{"formula": "Cu", "sg": "Fm-3m", "case": "cleavage through a sheet of interstitial H in the (100) plane, 3.92 H per nm² or 1 per 4 primitive cells of the plane, neutral cell, cut between atomic planes 1.79 Å apart", "xc": "r2SCAN meta-GGA", "traction (at a rigid opening of 0.25 Å) [GPa]": 16.6, "traction (at a rigid opening of 0.45 Å) [GPa]": 21.1, "traction (at a rigid opening of 0.55 Å) [GPa]": 21.5, "traction (at a rigid opening of 0.65 Å) [GPa]": 21.2, "traction (at a rigid opening of 0.9 Å) [GPa]": 18.4, "traction (at a rigid opening of 1.4 Å) [GPa]": 11.5}
{"formula": "Rh", "sg": "#225", "case": "(111) cleavage with Y replacing Rh atoms at the fracture plane, 1 Y per 4 primitive in-plane unit cells (planar density 4.0 × 10¹⁴ cm⁻²), electrically neutral cell, fracture plane between layers initially 2.19 Å apart", "xc": "r2SCAN meta-GGA", "remark": "r2SCAN probably overstates the clean faces' magnetism", "traction (at a rigid opening of 2.2 Å) [GPa]": 5.09}